{"compound": "PdSr2O3", "space_group": "Immm", "method": "G0W0@r²SCAN", "minimum direct G0W0 band gap (r2SCAN starting point) [eV]": 2.55, "E_g,dir − E_g (G0W0 on r2SCAN) [eV]": 0.39}
{"compound": "Zr4CN (110)", "space_group": "Imma", "method": "r2SCAN meta-GGA", "E_surf [J/m²]": 1.71}
{"compound": "Ni9ZnO10", "space_group": "P-1", "system": "neutral missing O atom", "method": "r²SCAN+U", "M_tot(with vacancy) − M_tot(pristine) [μB]": 0.00}
{"compound": "Hf2YN3", "space_group": "C2/m", "method": "r2SCAN meta-GGA", "density [g/cc]": 10.87, "energy relative to competing phases [meV/atom]": 29, "energy of cohesion [eV atom⁻¹]": 7.13, "Fermi-level density of states [per eV per atom]": 0.23}
{"compound": "Cd3Th", "space_group": "P6_3/mmc", "method": "r2SCAN meta-GGA", "calculated band gap [eV]": 0.00}
{"compound": "Cu3O2", "space_group": "R-3m", "method": "r2SCAN meta-GGA", "B_0 [GPa]": 56}
{"compound": "2H-NiBaO3 (10-10)", "method": "PET-MAD", "machine learning force field (MLFF) energy of nondissociative H2O adsorption at MLFF-relaxed geometries [eV]": -1.00}
{"compound": "Sc5Ge3N", "space_group": "P6_3/mcm", "method": "r2SCAN meta-GGA", "mean atomic volume [Å³ per atom]": 17.6}